Computed values

Compound, Symmetry, Theory, Result
K2TaNbO6, Cm, r2SCAN+rVV10, E_form -2.91 eV/atom
CaMgH, No. 129, PBEsol, phonon-limited resistivity along the most conductive direction at 300 K 15.82 μΩ-cm; resistivity anisotropy ρ_max/ρ_min 2.18; ρph(77 K) from Ziman's resistivity formula 3.44 μΩ-cm; temperature coefficient of resistivity (TCR) due to electron-phonon scattering at 300 K 0.37 % per K; Drude scattering time τ at 300 K 12.2 fs; unscreened plasma energy ħω_p calculated with the PBEsol functional 4.55 eV
Ca2Pd3Ga, R-3m, r²SCAN, E_form -0.81 eV/atom
Cs4BrF2, No. 166, "r2SCAN+rVV10, from the optical spectrum", intraband plasma frequency 1.50 eV
Sr2IrH5, No. 107, HSE06, calculated energy gap 1.21 eV
Y3Ni, Pnma, r²SCAN, net spin moment 0.18 Bohr magnetons per atom
AgZnP, F-43m, HSE06, net spin moment 0.00 Bohr magnetons per atom
BaRh2B2, I4/mmm, r²SCAN, current spin polarization (I_maj − I_min)/(I_maj + I_min) 0.0 %